Crystal & Case & Theory & Remark & ΔΔE_TS (covered − clean, each vs. gas phase) [eV] \\
\hline
reaction Mo(N(CH3)2)4* → Mo(N(CH3)2)3* + N(CH3)2* on Mo(110) precovered with 24.0 B per nm² & slab area 1.75 × 10⁻¹⁴ cm² per cell & optB88-vdW//rev-vdW-DF2 & the same calculation in rev-vdW-DF2 missed its lab check on clean surfaces' barriers; the saddle has no imaginary mode on a rigid slab; the surface itself rearranges; the search may have missed a lower arrangement of the layer; the clean surface's value is doubtful; the top lies below the separated reactants or products & -0.38 \\
reaction Ru(EtCp)(dmpd)* → Ru(EtCp)* + dmpd* on Ru(0001) precovered with 10.1 H per nm² & 1.59 nm² cell, dmpd: 2,4-dimethylpentadienyl & RPBE//rev-vdW-DF2 & the search may have missed a lower arrangement of the layer; only an estimate, as no saddle converged; the clean surface's value is doubtful; further bonds break past the saddle & 0.27 \\